DFT results

SiGe (P4322), -1.2% uniaxial strain along [001] by PET-OMAD-S (machine-learned potential) → strain energy 0.777 meV per atom, uniaxial stress (tension positive) -0.984 GPa